Task: estimate the DFT (r2SCAN) result for Mg-doped, O-deficient Pca2_1 ZrO2 with Mg on 3.12% of cation sites and O vacancies on 1.56% (charge-compensating) plus 3.12% (uncompensated) of the O sites (at zero stress, single quasirandom Zr31MgO61 supercell without domain walls, tensor axes: 1 long axis, 3 along P (P = 0 in fluorite)) (remark: not checked against measurements).
Answer: piezoelectric stress coefficient e31 -0.86 C/m2, piezoelectric stress coefficient e32 -1.31 C/m2, piezoelectric stress coefficient e15 -0.01 C/m2 and piezoelectric stress coefficient e24 0.99 C/m2

Q: What does DFT (r2SCAN) give for polar Pca2₁ Hf0.5Zr0.5O2 with cation-site fractions of 9.38% Sc and 9.38% V (at zero stress, single quasirandom Hf13Zr13Sc3V3O64 supercell without domain walls, tensor axes: 1 long axis, 3 along P (P = 0 in fluorite)) (remark: not checked against measurements)?
A: The piezoelectric stress coefficient e31 is -1.40 C/m2, the piezoelectric stress coefficient e32 is -0.89 C/m2, the piezoelectric stress coefficient e15 is -0.47 C/m2 and the piezoelectric stress coefficient e24 is 0.39 C/m2.